DFT results

chlorinated rutile TiO2(110), with 2.6 terminal Cl and 2.6 bridging Cl per nm² by r²SCAN ΔSCF on r²SCAN+rVV10 geometries (remark: its lab check passed, but had no case like this; the substrate's Ti line converged slowly; its calibration, in a metal, may not carry over) → core-level Ti 2p3/2 binding energy (interior line, about 6 Å deep, from the vacuum level, calibrated to one measured line) 464.34 eV
TiN(100) (clean surface), surface Ti atom (bonded to 5 N, and to Br of the adsorbate; 0.1 Å below the adsorbate-free surface's top heavy atom; one of 4 alike) beside intact adsorbed HfBr4, adsorption density 0.86 nm⁻² by r²SCAN ΔSCF on r²SCAN+rVV10 geometries (remark: its lab check passed, but had no case like this; its calibration, in a metal, may not carry over) → core-level Ti 2p3/2 binding energy (from the Fermi level, calibrated to one measured line) 454.76 eV